DFT results

Task: estimate the r2SCAN+rVV10 result for AgCuZnAlSe4 (I-4).
Answer: bulk modulus B0 68 GPa

Q: What does r2SCAN meta-GGA give for As1 Hg1 K2 Sb1 Sr1 (Pmc2_1)?
A: The magnetization M is 0.00 μB per atom.